Computed values

Crystal, Symmetry, Method, Result
ordered SrHf0.5Ti0.5O3, Pmm2, revPBE, electron effective mass m* 1.53 m_e
ScInGaN3, P3m1, PBE0, calculated VBM–CBM gap 3.5 eV